First-principles data

[DFT-PBEsol] HfPtGe2 [Pmn21], (010) surface, 11.7 Å film (remark: doubtful: it includes the strain energy of another functional's geometry): surface energy σ = 1.44 J m⁻²
[PET-OMAD-S (machine-learned potential)] beta-germanium nitride (0001) [P63/m], film thickness 4.6 Å: surface energy σ = 2.17 J m⁻²
[DFT-r2SCAN] orthorhombic TiHfS4 (010) [Cmmm], film thickness 4.2 Å: surface energy σ = 0.77 J m⁻²
[DFT (LDA)] orthorhombic ZnMgF4 (100) [Cmmm], film thickness 9.7 Å: surface energy σ = 0.73 J m⁻²
[DFT-PBEsol] FeSeS [Pmn21], (100) surface, 5.2 Å film (remark: doubtful): surface energy σ = 1.44 J m⁻²
[DFT-PBEsol] C49 titanium disilicide (001) [Cmcm], film thickness 7.2 Å (remark: doubtful: it includes the strain energy of another functional's geometry): surface energy σ = 1.88 J m⁻²
[DFT-PBEsol] rhombohedral NiPd (11-20) [R-3m], film thickness 9.3 Å: surface energy σ = 2.05 J m⁻²
[DFT-PBEsol] orthorhombic TiHfB2 (100) [Pmn21], film thickness 9.4 Å: surface energy σ = 3.20 J m⁻²
[PBE+D3] rhombohedral lanthanum aluminate (11-20) [R-3c], film thickness 5.4 Å (remark: doubtful: it includes the strain energy of another functional's geometry): surface energy σ = 1.51 J m⁻²
[DFT-r2SCAN] ThSi2 [I41/amd], (110) surface, 5.8 Å film: surface energy σ = 0.99 J m⁻²
[AM05] rutile-type ruthenium dioxide (100), film thickness 6.7 Å (remark: doubtful: it includes the strain energy of another functional's geometry): surface energy σ = 1.63 J m⁻²
[DFT-r2SCAN] monoclinic Rh2Ru5 (100) [C2/m], film thickness 13.2 Å: surface energy σ = 2.87 J m⁻²